Computed values

crystal & symmetry & theory & atomic volume [Å³ per atom] \\
\hline
RuTa2 & P-3m1, No. 164 & MS0 & 16.0 \\
Y4Te3Se3S & C2, No. 5 & PBEsol & 28.2 \\